DFT results

Crystal & Space group & Functional & Result \\
\hline
Bi4VTe7 & P-3m1 & r²SCAN+rVV10 & conduction-band effective mass parallel to the ab plane 0.22 m_e; electron m* (∥ c) 1.4 m_e \\
monoclinic CrLi₄O₆Pt & C2, no. 5 & r²SCAN & conduction-band effective mass at 2° from the c axis 3.5 m_e; m_e* (2° from a*) 5.8 m_e; electron effective mass along b 6.0 m_e \\
monoclinic Ba₁₁Cd₆Sb₁₂ & C2/m, no. 12 & r²SCAN+rVV10 & electron effective mass along b 0.20 m_e; conduction-band effective mass at 7° from the c axis 0.39 m_e; m_e* (7° from a*) 1.8 m_e \\
triclinic C₁₅H₇F₃N₂OS & P1̄, no. 2 & r²SCAN+rVV10 & conduction-band effective mass at 6° from the a axis 3.1 m_e; effective mass of electrons (6° from the normal to the a–c plane) 29 m_e; conduction-band effective mass at 11° from the c axis 43 m_e \\
tetragonal Br₂Cl₄Cs₂W & I4/mmm, no. 139 & r²SCAN+U+rVV10 & conduction-band effective mass parallel to the ab plane 2.0 m_e \\
Na3TlIn2Br6 & C2/m & r²SCAN+rVV10 & conduction-band effective mass at 19° from [101̄] 0.48 m_e; electron effective mass along b 0.62 m_e; conduction-band effective mass at 23° from [101] 0.63 m_e \\
C6H20N3O8P & P21 & r²SCAN+rVV10 & electron effective mass along b 12 m_e; conduction-band effective mass at 2° from the c axis 40 m_e \\
monoclinic I₅Na₃Rb₂ & C2/m, no. 12 & r²SCAN+rVV10 & electron effective mass along b 0.32 m_e; conduction-band effective mass at 5° from the a axis 0.33 m_e; electron effective mass in a direction tilted 5 degrees from the perpendicular to the ab plane 0.34 m_e \\
monoclinic AlTe₂Tl & C2/m, no. 12 & r²SCAN+rVV10 & electron effective mass along b 0.21 m_e; m_e* along [101̄] 0.23 m_e; conduction-band effective mass at 7° from [101] 0.32 m_e \\
monoclinic C₅H₁₁ClN₄O & P2₁, no. 4 & r²SCAN+rVV10 & m_e* along a 1.1 m_e; electron effective mass along b 24 m_e \\
monoclinic F₇MoTl₃ & Cm, no. 8 & r²SCAN+U & electron effective mass along b 0.62 m_e; conduction-band effective mass at 17° from the a axis 1.5 m_e; electron effective mass in a direction tilted 17 degrees from the perpendicular to the ab plane 3.0 m_e \\
CoPa2SnO8 & Cmmm & r²SCAN+U & electron m* (∥ c) 5.3 m_e; m_e* along a 15 m_e \\
Rb2Ag2ZrS4 & C222 & r²SCAN+rVV10 & electron effective mass along b 0.39 m_e; m_e* along a 0.41 m_e; electron m* (∥ c) 0.51 m_e \\
hexagonal Co₃O₈Sn & P6₃mc, no. 186 & r²SCAN+U & conduction-band effective mass parallel to the ab plane 5.0 m_e \\
monoclinic I₄NaTi & P2/m, no. 10 & r²SCAN+U+rVV10 & electron effective mass along b 6.8 m_e; conduction-band effective mass at 10° from [101] 9.8 m_e; conduction-band effective mass at 16° from [101̄] 19 m_e \\
beta-LiNaO₄S & - & r²SCAN & conduction-band effective mass parallel to the ab plane 0.58 m_e; electron m* (∥ c) 0.57 m_e \\